Calculated properties

clean Si(001)-(2×1) with rebonded SB steps, reaction SiH4(g) → SiH3* + H* (dissociative adsorption) at two neighbouring rebonded atoms at a step's foot (bare Si and bare Si), A = 4.73 nm² per surface cell by HSE06-D3(BJ)//r²SCAN+rVV10 (remark: not checked against measurements; the steps were kept buckled, though a level form with spins is lower in some methods) -> adsorption energy before reaction (negative if bound) -0.55 eV
interstitial Mo atom in fluorinated silicate glass (SiOF) containing 7% F, E_F − E_VBM = E_g/2 by r²SCAN (remark: not checked against measurements; the glass is a bond-switching model) -> q of the most stable charge state 1 e
monoclinic ordered Hf₀.₅Zr₀.₅O₂ (Pc), titanium replacing hafnium complexed with interstitial hydrogen (Ti_Hf–Hᵢ), ordered alloy, ground-state structure in each charge state by r²SCAN (remark: not checked against measurements) -> transition level ε(0/-2) measured from the VBM 3.44 eV, dε(0/-2)/dP, referenced to the VBM 10 meV/GPa, pressure coefficient of E_C − ε(0/-2) 3 meV/GPa
hydroxylated m-HfO₂(1̄11) with 2.3 terminal and 2.3 bridging OH groups per nm², band of the bend of CH bonded to two C (the 6th highest in wavenumber of 9 such; 3 modes per cell) at the reacting site after the step OH* + aniline → NHPh* + H2O, in-plane cell area of 1.3 nm² by PBEsol (remark: not checked against measurements; the product may have lower forms) -> infrared intensity I_⊥ (per cell, field perpendicular to the surface plane) 4.2 km/mol
Mo (Im-3m), Fe on Mo's site at the 1/2⟨111⟩ screw dislocation, Burgers vector 1/2⟨111⟩, line along ⟨111⟩, one defect per 8.1 Å of line by PBEsol (remark: the same calculation in r2SCAN missed its lab check in other metals) -> binding energy to the dislocation (positive = attractive) 0.48 eV
wurtzite GaN with Mg on 25% of the cation sites and Mo on 8.33% of the cation sites, stress-free, one quasi-random Ga32Mg12Mo4N48 cell, single domain by r²SCAN+rVV10 (remark: not checked against measurements; the gap is narrow, which makes responses unsure) -> piezoelectric stress constant e33 1.06 C m⁻², piezoelectric stress constant e31 -0.36 C m⁻², piezoelectric stress constant e15 -0.26 C m⁻², piezoelectric stress constant e31,f of a clamped thin film -0.72 C m⁻²
thermal ALD of TiAl on Al-terminated γ-TiAl(110) from TiCl4, then AlH3(N(CH3)3), doses: 10 Pa for 2 s then 100 Pa for 10 s, with 5 s purges by a mean-field microkinetic model on optB88-vdW//rev-vdW-DF2 (worse than guessing on published processes) (remark: this model missed its lab check; some by-products' volatility is assumed; saturation is unsure, as dense layers rebuild the surface; the cycles deposit an excess of the co-reactant's metal, off the film's composition; the amount may depend on the film's assumed reach; the co-reactant alone keeps depositing its own metal; the outcome rests on a by-product's vapour pressure, which is very unsure) -> net Al atom uptake per ALD cycle at 300 °C 63 atoms/nm², net Ti atom uptake per ALD cycle at 300 °C 11 atoms/nm²
bare C54-phase TiSi₂(001), reaction MoO2Br2 → MoOBr2* + O*, A = 1.57 nm² per cell by rev-vdW-DF2//r²SCAN+rVV10 (remark: r2SCAN+rVV10 missed its lab check on barriers; a higher saddle may lie on the way; includes a rearrangement of the surface; its electronic state is in doubt; other bonds change too; the slab has a lower form) -> barrier height measured from the adsorbed state 0.35 eV